{"compound": "NaIn3As2Se2", "space_group": "P-4m2", "method": "DD-r²SCANH with spin-orbit coupling", "minimum direct energy gap less the fundamental gap with the dielectric-dependent hybrid DD-r²SCANH [eV]": 0.00}
{"compound": "Nd3IO7", "space_group": "C222_1, No. 20", "method": "DD-r²SCANH", "remark": "4f levels left out", "minimum direct energy gap less the fundamental gap with the dielectric-dependent hybrid DD-r²SCANH [eV]": 0.06}
{"compound": "NaRbO", "space_group": "P4/nmm, No. 129", "method": "DD-r²SCANH with spin-orbit coupling", "minimum direct energy gap less the fundamental gap with the dielectric-dependent hybrid DD-r²SCANH [eV]": 0.13}
{"compound": "Sn4TiO10", "space_group": "P-1, No. 2", "method": "DD-r²SCANH with spin-orbit coupling", "minimum direct energy gap less the fundamental gap with the dielectric-dependent hybrid DD-r²SCANH [eV]": 0.00}
{"compound": "Te2O5", "space_group": "P21", "method": "DD-r²SCANH with spin-orbit coupling", "minimum direct energy gap less the fundamental gap with the dielectric-dependent hybrid DD-r²SCANH [eV]": 0.26}
{"compound": "Mg(ClO4)2·2H2O", "space_group": "C2/m, No. 12", "method": "DD-r²SCANH", "minimum direct energy gap less the fundamental gap with the dielectric-dependent hybrid DD-r²SCANH [eV]": 0.03}
{"compound": "SrCeO3", "space_group": "R-3", "method": "DD-r²SCANH with spin-orbit coupling", "minimum direct energy gap less the fundamental gap with the dielectric-dependent hybrid DD-r²SCANH [eV]": 0.02}
{"compound": "yttrium sulphate", "space_group": "R-3c, No. 167", "method": "DD-r²SCANH with spin-orbit coupling", "minimum direct energy gap less the fundamental gap with the dielectric-dependent hybrid DD-r²SCANH [eV]": 0.00}
{"compound": "CaBa2P2", "space_group": "Ibam, No. 72", "method": "DD-r²SCANH with spin-orbit coupling", "minimum direct energy gap less the fundamental gap with the dielectric-dependent hybrid DD-r²SCANH [eV]": 0.00}
{"compound": "CdMg2Se3", "space_group": "Cc, No. 9", "method": "DD-r²SCANH with spin-orbit coupling", "minimum direct energy gap less the fundamental gap with the dielectric-dependent hybrid DD-r²SCANH [eV]": 0.00}
{"compound": "GaMg2AgTe4", "space_group": "I-42m, No. 121", "method": "DD-r²SCANH with spin-orbit coupling", "minimum direct energy gap less the fundamental gap with the dielectric-dependent hybrid DD-r²SCANH [eV]": 0.00}
{"compound": "Sr2GeSe4", "space_group": "Ama2, No. 40", "method": "DD-r²SCANH with spin-orbit coupling", "minimum direct energy gap less the fundamental gap with the dielectric-dependent hybrid DD-r²SCANH [eV]": 0.06}
{"compound": "La2SiO4CN2", "space_group": "P2_1/c, No. 14", "method": "DD-r²SCANH with spin-orbit coupling", "minimum direct energy gap less the fundamental gap with the dielectric-dependent hybrid DD-r²SCANH [eV]": 0.13}
{"compound": "LiNdS2", "space_group": "I41/amd", "method": "DD-r²SCANH", "remark": "4f levels left out", "minimum direct energy gap less the fundamental gap with the dielectric-dependent hybrid DD-r²SCANH [eV]": 0.06}
{"compound": "Ga2Sr3O6", "space_group": "I4/mmm, No. 139", "method": "DD-r²SCANH with spin-orbit coupling", "minimum direct energy gap less the fundamental gap with the dielectric-dependent hybrid DD-r²SCANH [eV]": 0.68}
{"compound": "NASICON-type TlTi2P3O12", "method": "DD-r²SCANH with spin-orbit coupling", "minimum direct energy gap less the fundamental gap with the dielectric-dependent hybrid DD-r²SCANH [eV]": 0.02}
{"compound": "Ag2SiSe3", "space_group": "Cmc2_1, No. 36", "method": "DD-r²SCANH with spin-orbit coupling", "minimum direct energy gap less the fundamental gap with the dielectric-dependent hybrid DD-r²SCANH [eV]": 0.30}
{"compound": "LiScSiO4", "space_group": "Pnma", "method": "DD-r²SCANH", "minimum direct energy gap less the fundamental gap with the dielectric-dependent hybrid DD-r²SCANH [eV]": 0.00}
{"compound": "Be2GeSiP4", "space_group": "I-4, No. 82", "method": "DD-r²SCANH with spin-orbit coupling", "minimum direct energy gap less the fundamental gap with the dielectric-dependent hybrid DD-r²SCANH [eV]": 0.43}
{"compound": "HgCa2Se3", "space_group": "C2/c, No. 15", "method": "DD-r²SCANH with spin-orbit coupling", "minimum direct energy gap less the fundamental gap with the dielectric-dependent hybrid DD-r²SCANH [eV]": 0.18}
{"compound": "CsSnS3", "space_group": "P-1", "method": "DD-r²SCANH with spin-orbit coupling", "minimum direct energy gap less the fundamental gap with the dielectric-dependent hybrid DD-r²SCANH [eV]": 0.07}
{"compound": "NbInSrBaO6", "space_group": "F-43m, No. 216", "method": "DD-r²SCANH with spin-orbit coupling", "minimum direct energy gap less the fundamental gap with the dielectric-dependent hybrid DD-r²SCANH [eV]": 0.04}
{"compound": "cinnabar-type mercury oxide", "method": "DD-r²SCANH with spin-orbit coupling", "minimum direct energy gap less the fundamental gap with the dielectric-dependent hybrid DD-r²SCANH [eV]": 0.20}
{"compound": "Ga2Na2GeS6", "space_group": "Fdd2, No. 43", "method": "DD-r²SCANH with spin-orbit coupling", "minimum direct energy gap less the fundamental gap with the dielectric-dependent hybrid DD-r²SCANH [eV]": 0.00}